Calculated properties

Formula	Space group	Case	Method	Remark	Result
orthorhombic Rh₃CuZn₂	Cmmm, #65	(010) surface, 12.6 Å film	HSE06 hybrid DFT	doubtful: it includes the strain energy of another functional's geometry	specific surface energy 1.7 J/m^2
FePtPdNi	R3m	(11-20) surface, 4.0 Å film	HSE06 hybrid DFT	-	density of states within about 0.2 eV of the Fermi energy 0.324 states/eV per atom; spin polarization near E_F -23.76 %; largest local spin magnetic moment μ_spin 3.442 μB
trigonal NbMn₈Ru₃	P3m1, #156	-	DFT-LDA	-	density of states within about 0.4 eV of the Fermi energy 1.169 states/eV per atom
tetragonal SrMg₆Al₂	P4/mmm, #123	neutral Mg-site vacancy (site 1 of 3), 72-atom cell, from the pure elements	r2SCAN+rVV10	-	formation energy E_f 1.1 eV
rhombohedral RbTlBr₃	R3̄, #148	-	rSCAN	-	computed largest eigenvalue gap in the neighborhood of the Fermi level 1.923 eV; computed electronic gap between occupied and empty levels 1.140 eV
rhombohedral CaPd₄Ga₂Al	R3̄m, #166	-	HSE06 hybrid DFT	-	computed bandgap energy 0.0 eV
tetragonal BaPbCu₄O₄	I4̄m2, #119	-	DFT (PBEsol)	doubtful: the cell and its end members may not have kept one structure	mixing energy relative to BaCu₂O₂ and PbCu₂O₂ in the I41/amd structure -7.643 meV per atom
trigonal Pb₃Se₂Te	P3̄m1, #164	(112̄0) surface, 4.4 Å film	r2SCAN meta-GGA	-	EA 3.2 eV